We ran PBEsol on Pb substituting for Bi (site 1 of 2) in MgBiO3 [R3] (12.5% Pb) and found that its theoretical widest gap near the Fermi level is 0.553 eV and its theoretical gap between filled and empty levels is 0.000 eV.